ZnCs₂At₄ (P2₁/m), vacancy on the astatine sublattice, 4f position, fractional coordinates 0.45, 0.51, 0.71, optimal growth conditions for forming this defect by r2SCAN+rVV10 with HSE06 band edges => formation energy with Fermi level in mid gap 0.93 eV
Mg₄Se₃S (Pmn2₁), bromine-for-selenium substitution, 2a (0, 0.16, 0.62), allowed μ_i giving the lowest defect ΔH_f by r2SCAN+rVV10 with HSE06 band edges (remark: further charges may be stable) => formation energy with Fermi level in mid gap -0.31 eV
SrSi7N10 (Pc), Li on Sr's site, in the growth that favours it most by r2SCAN with HSE06 band edges (remark: further charges may be stable) => formation energy with Fermi level in mid gap 1.72 eV
MoMg₃N₄ (Pmn2₁), molybdenum self-interstitial, assuming phase equilibrium with the bulk decomposition products by r2SCAN with HSE06 band edges (remark: further charges may be stable) => formation energy with Fermi level in mid gap 5.19 eV
GeSi₃ (P4̄m2), gallium-for-germanium substitution, under the most favorable growth conditions for the defect by r2SCAN with HSE06 band edges => formation energy with Fermi level in mid gap 0.43 eV
MgP₂O₆ (C2/c), carbon-for-oxygen substitution, at (0.08, 0.11, 0.15), Wyckoff 8f, defect E_form minimized over allowed chemical potentials by r2SCAN with HSE06 band edges => formation energy with Fermi level in mid gap 3.79 eV
B6O (R-3m), interstitial H, in the growth that favours it most by r2SCAN with HSE06 band edges => formation energy with Fermi level in mid gap 2.34 eV
BaMg(CO3)2 (R-3c), K on Ba's site, in the growth that favours it most by r2SCAN with HSE06 band edges (remark: further charges may be stable) => formation energy with Fermi level in mid gap -0.92 eV
RbPt2S3 (R-3m), Br on S's site, in the growth that favours it most by r2SCAN with HSE06 band edges => formation energy with Fermi level in mid gap 2.14 eV
BeCd₄S₅ (I4̄), cadmium on the sulfur site, 8g site at (0.08, 0.82, 0.79), under growth conditions most favorable to the defect by r2SCAN with HSE06 band edges => formation energy with Fermi level in mid gap 1.39 eV
Al₂AsP (P4̄m2), carbon-for-phosphorus substitution, under the most favorable growth conditions for the defect by r2SCAN with HSE06 band edges => formation energy with Fermi level in mid gap 1.33 eV
AlCuTeS (Cc), holmium-for-copper substitution, under the most favorable growth conditions for the defect by r2SCAN with HSE06 band edges => formation energy with Fermi level in mid gap 3.09 eV